DFT results

With r2SCAN+rVV10 with HSE06 band edges, we obtain for the LaGaO3 (100) [Pnma]/SrTiO3 (110) [Pm-3m] heterojunction (remark: this method missed its lab check) a valence band offset of the film with respect to the substrate of -0.29 eV and a conduction band offset of the film with respect to the substrate of 1.88 eV.
With r2SCAN+rVV10 with HSE06 band edges, we obtain for the Ba4Ta2O9 (0001) [P63/m]/La2O2Se (0001) [P-3m1] heterojunction a valence band offset of the film with respect to the substrate of -1.82 eV and a conduction band offset of the film with respect to the substrate of 0.52 eV.
With r2SCAN+rVV10 with HSE06 band edges, we obtain for the Mg2Ge (111) [Fm-3m]/TeO2 (110) [P41212] heterojunction a valence band offset of the film with respect to the substrate of 2.65 eV and a conduction band offset of the film with respect to the substrate of -1.05 eV.
Calculations on the MgGeP2 (110) [I-42d]/AgAlSe2 (110) [I-42d] heterojunction with r2SCAN+rVV10 with HSE06 band edges (remark: not checked against measurements) yield a valence band offset of the film with respect to the substrate of 0.24 eV and a conduction band offset of the film with respect to the substrate of 0.01 eV.